Calculated properties

## rhombohedral Ba2AcSbO6 (R-3)
r²SCAN+rVV10 results
volume per atom: 16.6 Å3/atom

## Au3Cd (I4/mmm)
phonons alone in r²SCAN, at 300 K results
mean free path of conduction electrons at 300 K with the r2SCAN meta-GGA: 16.1 nm

## NaSbO2 (C2/c)
r²SCAN+rVV10 results
theoretical density: 4.91 g/cm^3
decomposition energy ΔE_d (compound minus competing phases): 16 meV atom⁻¹
atomization energy per atom: 4.06 eV per atom

## monoclinic RbBiCl2F2 (P21/m)
r²SCAN+rVV10 results
wavenumber of the lowest optical phonon at the Γ point: 26 cm^-1
highest optical phonon frequency for q → 0 including the nonanalytic term: 505 cm^-1

## Li5Nb5W3O24 (R3)
DFT (r2SCAN) results
volume per atom: 11.3 Å3/atom

## tetragonal YBrF (P4/nmm)
r²SCAN+rVV10 results
width of the transparency window above the lowest plasmon: 0.00 eV
hyperbolic bandwidth: 0.04 eV
chroma C*: 41
L* value: 66
a* (redness/greenness): 6
b* value: 40

## tetragonal CaRhPdGe2 (I-4m2)
DFT (r2SCAN) results
formation energy from the elements: -0.77 eV per atom

## hexagonal ReZn (P-6m2)
anisotropic Eliashberg theory in PBEsol results
superconducting transition temperature from anisotropic Eliashberg theory: 4.6 K